DFT results

DFT-PBE predicts that LaMoNb3 [P4/nmm, #129] (ISPIN = 1) has a density of 8.18 g/cm^3, a cohesive energy of the solid of 6.19 eV per atom and a total density of states (TDOS) at EF of 1.46 per eV per atom. DFT-PBE gives LaN2Ta [P4/nmm, #129] a density of 9.17 g/cm^3, a cohesive energy of the solid of 6.81 eV per atom and a total density of states (TDOS) at EF of 0.35 per eV per atom. r²SCAN+rVV10 gives CsCl-type thallium chloride a density of 7.29 g/cm^3, an energy above the convex hull of competing phases of -217 meV/atom and a cohesive energy of the solid of 3.05 eV per atom. In experiments on it, the density is 7 g/cm³ (cubic, 293 K) and the cohesive energy is 121.7 kcal/mol. r²SCAN+rVV10 gives 1T-ZrTe2 [P-3m1] a density of 6.20 g/cm^3, an energy above the convex hull of competing phases of -72 meV/atom, a cohesive energy of the solid of 4.72 eV per atom and a total density of states (TDOS) at EF of 0.20 per eV per atom. As measured, it has a density of 6.38 g/cm³ and a cohesive energy of 4.58 eV per atom (heats of formation). r²SCAN+D4 predicts that AlGaS3 [R-3m, #166] has a density of 3.21 g/cm^3 and an energy above the convex hull of competing phases of 27 meV/atom. DFT-r2SCAN predicts that Mg2Zr3 [P-3m1, #164] has a density of 4.61 g/cm^3, an energy above the convex hull of competing phases of 64 meV/atom, a cohesive energy of the solid of 4.05 eV per atom and a total density of states (TDOS) at EF of 0.93 per eV per atom. r²SCAN+rVV10 gives β-zirconium nitride chloride a density of 4.50 g/cm^3, an energy above the convex hull of competing phases of -194 meV/atom and a cohesive energy of the solid of 6.22 eV per atom. DFT-r2SCAN gives sulvanite-type copper tantalum selenide a density of 6.27 g/cm^3, an energy above the convex hull of competing phases of -90 meV/atom and a cohesive energy of the solid of 4.32 eV per atom. r²SCAN+rVV10 gives PbInF7 [P21/c] a density of 6.24 g/cm^3, an energy above the convex hull of competing phases of 19 meV/atom and a cohesive energy of the solid of 3.74 eV per atom. DFT-r2SCAN predicts that Ge3Ni6Si2Sn [Pmn21, #31] has a density of 7.69 g/cm^3, an energy above the convex hull of competing phases of 66 meV/atom, a cohesive energy of the solid of 4.63 eV per atom and a total density of states (TDOS) at EF of 0.26 per eV per atom. r²SCAN+U predicts that CaMn2O5 [C2/m, #12] has a density of 4.45 g/cm^3 and an energy above the convex hull of competing phases of 217 meV/atom. DFT-r2SCAN predicts that As4Cs6LaO16Sc [P-3m1, #164] has a density of 4.77 g/cm^3, an energy above the convex hull of competing phases of 10 meV/atom and a cohesive energy of the solid of 4.63 eV per atom. r²SCAN+rVV10 predicts that thallium oxychloride [P4/nmm, #129] has a density of 8.37 g/cm^3, an energy above the convex hull of competing phases of 71 meV/atom, a cohesive energy of the solid of 2.99 eV per atom and a total density of states (TDOS) at EF of 0.07 per eV per atom. r²SCAN+rVV10 gives GePbS3 [P21/c, #14] a density of 5.02 g/cm^3, an energy above the convex hull of competing phases of -14 meV/atom and a cohesive energy of the solid of 3.82 eV per atom. Experiment gives GePbS3 (P21/c) a density of 5.05 g/cm³ (monoclinic). r²SCAN+rVV10 gives potassium tetrafluoropalladate(II) [C2/m, #12] a density of 3.72 g/cm^3, an energy above the convex hull of competing phases of -27 meV/atom and a cohesive energy of the solid of 3.81 eV per atom. r²SCAN+D4 predicts that α-platinum dioxide [P-3m1, #164] has a density of 10.84 g/cm^3 and an energy above the convex hull of competing phases of 64 meV/atom. As measured, it has a density of 10.2 g/cm³.